Calculated properties

At the DFT (PBE) level, the (100) surface of YSc4N5 (space group C2/m) (13.9 Å film) (remark: doubtful: it includes the strain energy of another functional's geometry) shows a γ_surf of 2.91 J/m².

At the PBE+D3(BJ) level, a neutral vacancy on the zirconium sublattice (VZr) in Hf2ZrSe6 (space group #164) (periodic cell with 36 atoms) (remark: doubtful: the moment doesn't fit the electron count, so bands are partly filled on this k-mesh) shows a computed electronic gap between occupied and empty levels of 0.000 eV.

According to PET-OMat-S (machine-learned potential), the (10-10) facet of SnGe3 (space group #164) (hydrogen-terminated film, 7.2 Å thick) has a surface formation energy with respect to the bulk and H2 molecules of 0.236 J/m².

According to DFT (PBEsol), a neutral vacancy on the carbon sublattice (VC) (site 2 of 3) in Ti3W3C5 (space group #8) (33-atom cell, μ_i = μ_i(pure element)) has a ΔE_f of 1.06 eV.